DFT results

- TiMo2PtS8 (P3m1), -1% biaxial strain in the (0001) plane: PBE+D3(BJ) volume 17.4 Å³/atom
- orthorhombic Zr3Ag3Hg2 (Pmm2, orthorhombic): r2SCAN+D3(BJ) computed band gap 0.00 eV
- PbRuO3 (Imma): PBEsol volume 12.1 Å³/atom
- Pb3Zr2TiO9 (Amm2), -1.5% biaxial strain in the (001) plane: PBE energy relative to the unstrained cell 5.513 meV/atom, mean in-plane stress, positive in tension -4.034 GPa
- Hf2ZrTiO8 (Cmmm): HSEsol computed band gap 4.22 eV
- trigonal Cd5HgTe6 (P3m1, trigonal): Stillinger-Weber (force field) (remark: without LO-TO splitting) top optical phonon 203 cm-1
- rhombohedral Al2B3Sb5 (R3m, rhombohedral): r2SCAN density of states within about 0.2 eV of the Fermi level 0.038 states/eV per atom
- cubic Ga4AsN3 (P-43m, cubic): GFN1-xTB (tight binding) shear modulus (Hill average) 41.98 GPa, Young's modulus (Hill average) 107.9 GPa, elastic constant C11 123.8 GPa, elastic constant C12 63.71 GPa, elastic constant C44 52.50 GPa
- cubic TiTa (Pm-3m, cubic): WC (remark: doubtful: it includes the strain energy of another functional's geometry) energy relative to the P-6m2 structure -51.09 meV/atom
- antimony triselenide (Sb2Se3), atomically thin sheet: HSE06 computed smallest direct gap 1.330 eV
- rhombohedral Ba3Al3SiGe2 (R32, rhombohedral): PBE energy of formation -0.46 eV/atom
- Ge15Si (P3m1), +2.4% biaxial strain in the (0001) plane: PBE strain normal to the (0001) plane -0.800 %
- monoclinic ScInAlN3 (Cm, monoclinic), -2.4% isotropic strain within the (001) plane: PET-OMAD-S (machine-learned potential) energy relative to the unstrained cell 12.01 meV/atom, mean in-plane stress, positive in tension -6.383 GPa
- tetragonal ordered Sn0.1Si0.9 (I-4, tetragonal), constrained to the GeSi9 lattice: PBEsol (remark: without LO-TO splitting) top optical phonon 523 cm-1
- monoclinic InGaAlP3 (Cm, monoclinic), -0.75% isotropic strain within the (100) plane: PET-OMat-S (machine-learned potential) energy relative to the unstrained cell 1.156 meV/atom, mean in-plane stress, positive in tension -1.112 GPa
- corundum vanadium(III) oxide (R-3c, rhombohedral), external pressure of 15 GPa: LDA density of states at the Fermi level 0.580 states/eV per atom, spin polarisation near the Fermi level 6.14 %, largest spin moment on one atom 0.919 μB; vs experimental value: V2O3 (R-3c) at ambient pressure: ordered moment 1.2 μB (for V)